formula & symmetry & case & method & remark & result \\
\hline
P42/nmc ZrO$_{2}$ with 12.5 cation% Si layered plane by plane into adjacent cation planes normal to the polar phase's b-axis & - & no external stress, supercell composition Zr$_{28}$Si$_{4}$O$_{64}$ & LDA & not checked against measurements & minimum pseudocubic lattice parameter 4.948 angstrom; median of the three pseudocubic lattice parameters 5.050 angstrom; longest cell edge in the pseudocubic setting 5.051 angstrom \\
tetragonal ZrO$_{2}$:Te (P42/nmc, Te at 3.12% of cations) & - & fully relaxed Zr$_{31}$TeO$_{64}$ supercell, one special quasi-random structure & r2SCAN+rVV10 & not checked against measurements & average high-frequency dielectric constant ε$_{∞}$ 5.18 \\
SiH3(NMe2) adsorbed on amorphous Si3N4 with 4.3 NH2 and 4.3 NH per nm² & - & coverage 0.86 per nm², intact & rev-vdW-DF2//r2SCAN+rVV10 & not checked against measurements; one small patch, and a learned potential made the glass; the surface is metastable, as it has a lower form & adsorption energy, defined as E(adsorbate/surface) − E(surface) − E(free adsorbate) -0.55 eV \\
α-cristobalite SiO$_{2}$(101) with surface densities of 2.4 × 10^14 cm⁻² OSiMe3 and 2.4 × 10^14 cm⁻² OH & - & etch step (*O)Si(CH3)3 + FNO(g) → (*O)SiF(CH3)2 + CH3(NO)(g) (FNO replacing CH3), 1.63 nm² supercell & RPBE//r2SCAN+rVV10 & r2SCAN+rVV10 missed its lab check on barriers; a lower path may exist & forward activation barrier starting from the adsorbed reactant 1.80 eV; saddle-point energy relative to the separated reactants 1.84 eV; overall energy barrier, desorption included (largest energy rise from any state to any later state) 1.84 eV \\
thermal ALD of Al3Sc on Al/Sc-terminated Al3Sc(111) from Sc(N(CH3)2)3, then AlI3, then H2 & - & doses: 10 Pa for 2 s then 100 Pa for 10 s then 100 Pa for 10 s, with 5 s purges & a mean-field microkinetic model on RPBE//rev-vdW-DF2 (worse than guessing on published processes) & this model missed its lab check; growth from the precursor alone may be false; the model has no sink for the precursor's carbon, so any that stays limits growth; saturation is unsure, as dense layers rebuild the surface; no growth of Al3Sc, with solid C favoured; that may be false, as this functional puts deposition too far uphill & net Al atom uptake per ALD cycle at 200 °C -0.22 atoms/nm²; net Sc atom uptake per ALD cycle at 200 °C -0.075 atoms/nm² \\
fully CH$_{3}$-capped Si(111) (1:1 ratio of CH$_{3}$ to top-layer Si) & - & etch step (*Si)3Si(CH3) + HCl(g) → (*Si)2SiCl(CH3) + *SiH (HCl breaking the Si-Si back bond), cell area 1.15 nm² & transition-state theory on HSE06-D3(BJ)//r2SCAN+rVV10 & r2SCAN+rVV10 missed its lab check on barriers & log10 of the forward rate per vacant site (s⁻¹) from the gas at a reactant partial pressure of 1 Torr and 25 °C -33.2; log10 of the forward rate per vacant site (s⁻¹) from the gas at a reactant partial pressure of 1 Torr and 250 °C -17.9; log10 of the forward rate per vacant site (s⁻¹) from the gas at a reactant partial pressure of 1 Torr and 600 °C -9.7; decadic logarithm of the barrier-crossing rate constant in s⁻¹ from the adsorbed state at 25 °C -26.5 \\
process RuOF4(g) + e⁻ → RuF4(g) + O⁺(g) + 2e⁻ & - & - & r2SCAN-D4//ωB97X-D3(BJ) & not checked against measurements & thermochemical threshold at 0 K 17.48 eV \\
HfO$_{2}$ (polar orthorhombic, No. 29) doped with Y and Ta on 12.5% and 12.5% of the cation sites respectively & - & fully relaxed Hf$_{24}$Y$_{4}$Ta$_{4}$O$_{64}$ supercell, one special quasi-random structure & HSE06 & not checked against measurements & calculated electronic band gap (counting any defect levels) 5.29 eV \\
elementary step Al(CH$_{3}$)Cl* + * → Al(CH$_{3}$)* + Cl* on Cu(111) & - & - & harmonic transition-state theory on RPBE//rev-vdW-DF2 & the saddle has no imaginary mode on a rigid slab & log10 k$_{f}$(200 °C) in s⁻¹ 8.5; log10 k$_{f}$(300 °C) in s⁻¹ 9.2; log10 k$_{f}$(400 °C) in s⁻¹ 9.7; log10 of the reverse rate coefficient in s⁻¹ per surface site at 300 °C, for unit coverages of the reacting species 12.0 \\
amorphous 4:2:3 indium-gallium-zinc oxide & - & O atom (bonded to 2 In, 1 Ga and 1 Zn; 2.78 Å from the defect) at interstitial H (charge +1; as a hydroxyl; nearest metals Zn at 2.3 Å, In at 2.4 Å, Ga at 2.5 Å, Zn at 2.7 Å and In at 3.0 Å) & LAK on r2SCAN geometries & such values missed their lab check; a learned potential made the glass; includes a lasting rearrangement of the glass & ¹⁷O quadrupolar coupling constant C_Q -2.30 MHz \\
gas-phase dissociation SiH(NMe2)⁻ → SiH + NMe2⁻ & - & - & ωB97M-V//ωB97X-D3(BJ) & not checked against measurements; more diffuse functions might bind the anion more; the ion is at best metastable & dissociation energy at 0 K 3.62 eV \\
Li2PtGa & F-43m & r2SCAN structure & r2SCAN + Boltzmann transport with a constant mean free path & not checked against measurements & orbital MR (B ⊥ I, Bλ = 100 T nm, three-axis average) 0.35 %; orbital MR (B ⊥ I, Bλ = 1000 T nm, three-axis average) 16 %; three-axis-averaged longitudinal orbital magnetoresistance at Bλ = 100 T·nm 0.21 %; three-axis-averaged longitudinal orbital magnetoresistance at Bλ = 1000 T·nm 7.1 % \\
Ce:Hf$_{0.5}$Zr$_{0.5}$O$_{2}$ in the non-polar Pbcn phase, 6.25% Ce on cation sites & - & 0% biaxial strain relative to the polar phase's (001) plane, lowest-energy orientation for this phase, one Hf$_{15}$Zr$_{15}$Ce$_{2}$O$_{64}$ SQS cell & r2SCAN+rVV10 & - & effective coordination of Ce atoms 5.9; average bond distance of Ce to its bonded neighbors 2.246 angstrom; effective coordination of Hf atoms 5.9; average bond distance of Hf to its bonded neighbors 2.094 angstrom; effective coordination of Zr atoms 5.8; average bond distance of Zr to its bonded neighbors 2.106 angstrom \\
monoclinic ZrO2 & P21/c & interstitial C, charge -1, spin 1/2, about C1 symmetry, nucleus: O with 1 C at 1.40 Å and 3 Zr at 2.12 to 2.34 Å, 1.4 Å from the atom with the most spin & HSE06 & this charge is never the stable one & ¹⁷O isotropic hyperfine coupling constant -15.7 MHz; uniaxial hyperfine constant b of the oxygen-17 nucleus (A∥ = a + 2b) -24.5 MHz; C$_{Q}$(¹⁷O) -4.52 MHz; quadrupolar asymmetry parameter η$_{Q}$ 0.21; ∫(ρ↑ − ρ↓) dV over the atom's Voronoi cell 0.140 electrons; site-projected net spin of s character (PAW sphere) 0.003 electrons \\
zinc-blende BP & F-43m & Zn on B's site & HSE06 & not checked against measurements & zero-phonon line (ZPL) for electron capture at q = 0 1.50 eV \\
two-atom system of uncharged He and Xe in free space & - & lowest state found, referenced to the free atoms & scalar-relativistic MP2 & the same calculation in r2SCAN missed its lab check on noble gases' repulsion below 80 eV & pair potential V(r) at r = 2.8 Å 0.088 eV; pair potential V(r) at r = 3 Å 0.036 eV; pair potential V(r) at r = 3.25 Å 0.008 eV \\
two-atom system of uncharged Rb and Sn in free space & - & spin-polarized (unrestricted), lowest state found & scalar-relativistic r2SCAN & - & expectation value of the S² operator with the atoms 0.3 Å apart 3.79; expectation value of the S² operator with the atoms 0.35 Å apart 3.77; expectation value of the S² operator with the atoms 0.4 Å apart 3.75; expectation value of the S² operator with the atoms 0.45 Å apart 8.76; expectation value of the S² operator with the atoms 0.5 Å apart 3.76; expectation value of the S² operator with the atoms 0.6 Å apart 8.75 \\
reaction AlCpCl* → AlCl* + (Cp)* on Al-terminated RuAl(100) & - & - & harmonic transition-state theory on RPBE//rev-vdW-DF2 & no saddle, and the path may rise further & log10 k$_{f}$(200 °C) in s⁻¹ 6.9; log10 k$_{f}$(300 °C) in s⁻¹ 7.7; log10 k$_{f}$(400 °C) in s⁻¹ 8.3; log10 of the reverse rate coefficient in s⁻¹ per surface site at 300 °C, for unit coverages of the reacting species 7.3 \\
4H-SiC & - & arsenic-oxygen pair (As$_{\mathrm{Si}}$–O$_{\mathrm{i}}$), 4H polytype, charge +1, on the Si site with 4 C at 1.88 to 1.89 Å and the C site with 4 Si at 1.88 to 1.90 Å, atom: C with 1 O at 1.38 Å, 2 Si at 1.85 to 1.89 Å and 1 As at 1.89 Å, 1.4 Å from the defect & HSE06 ΔSCF on r2SCAN geometries & such values missed their lab check & C 1s binding energy shift with respect to the corresponding site in the pristine bulk 2.21 eV; C 1s core-level shift with respect to the site-averaged pristine bulk value 2.18 eV \\
rutile PtO$_{2}$ & - & structure optimized with r2SCAN & PBEsol & it has a gap, or nearly one, in some functional, so may be no metal; the lattice has imaginary phonons at 295 K in one or more functionals & ballistic-limit conductance per cross-sectional area, current crossing the (001) plane 0.488 ×10¹⁵ S/m²; ballistic-limit conductance per cross-sectional area, current crossing the (100) plane 0.430 ×10¹⁵ S/m²; ballistic-limit conductance per cross-sectional area, current crossing the (110) plane 0.405 ×10¹⁵ S/m²; ballistic-limit conductance per cross-sectional area, current crossing the (101) plane 0.470 ×10¹⁵ S/m²; ballistic-limit conductance per cross-sectional area, current crossing the (111) plane 0.462 ×10¹⁵ S/m² \\
a-InGaZnO$_{4}$ (low density, 5.53 g/cc) & - & O atom (bonded to 1 In and 3 Zn at 1.88 to 2.12 Å), defect-free, melt-quenched sample 2 & r2SCAN & such values missed their lab check; a learned potential made the glass & ¹⁷O quadrupolar coupling constant C_Q -1.45 MHz; η$_{Q}$ 0.68 \\
a single H adatom on Ni(111) & - & - & transition-state theory on RPBE & the same calculation in r2SCAN+rVV10 missed its lab check on barriers & jump rate per path along the easiest diffusion direction at 25 °C 7.3e+10 s⁻¹; jump rate per path along the easiest diffusion direction at 100 °C 2.1e+11 s⁻¹; jump rate per path along the easiest diffusion direction at 250 °C 7.4e+11 s⁻¹ \\
H out-diffusion at the Al(111) surface & - & hydrogen coverage 2.0 nm⁻², from the most favorable site 2.15–4.3 Å beneath the surface to the most favorable one at most 2.15 Å beneath it, neglecting quantum tunneling & BEEF-vdW + harmonic transition-state theory on rescaled rev-vdW-DF2 geometries and vibrations & - & base-10 logarithm of the rate constant in s⁻¹ at 200 °C 9.7; base-10 logarithm of the rate constant in s⁻¹ at 300 °C 10.3; base-10 logarithm of the rate constant in s⁻¹ at 400 °C 10.8 \\
an isolated pair of neutral Si and Br atoms & - & lowest electronic state found, relative to the separate atoms & scalar-relativistic ωB97M-V & not checked against measurements & pair potential V(r) at r = 1.1 Å 62.06 eV; pair potential V(r) at r = 1.2 Å 40.73 eV; pair potential V(r) at r = 1.3 Å 25.69 eV; pair potential V(r) at r = 1.4 Å 15.30 eV; pair potential V(r) at r = 1.5 Å 8.243 eV; pair potential V(r) at r = 1.6 Å 3.546 eV \\